First-principles data

With r2SCAN+rVV10, we obtain for the Sc-Mn-Co compound ScMnCo (#38) ((100) in-plane biaxial strain of +2%, no out-of-plane cell relaxation) a DOS within ~0.4 eV of E_F of 0.773 states/eV per atom, a degree of spin polarisation around E_F of -24.98 % and a maximum spin magnetic moment on a single atom of 3.116 μB.
With DFT-PBE, we obtain for SnGeSi (Cm) a DOS within ~0.4 eV of E_F of 0.135 states/eV per atom.
With DFT-PBE, we obtain for defect pyrochlore CsW2O6 ((001) in-plane biaxial strain of +1%) a DOS within ~0.4 eV of E_F of 0.505 states/eV per atom, an E(ε) − E(0) of 2.090 meV atom⁻¹ and an average in-plane stress (σ_xx + σ_yy)/2 (tensile > 0) of 2.333 GPa.
Calculations on monoclinic Ni4B3 ((100) in-plane biaxial strain of +3%, no out-of-plane cell relaxation) with DFT-PBE yield a DOS within ~0.4 eV of E_F of 0.466 states/eV per atom, an E(ε) − E(0) of 20.12 meV atom⁻¹ and an average in-plane stress (σ_xx + σ_yy)/2 (tensile > 0) of 11.69 GPa.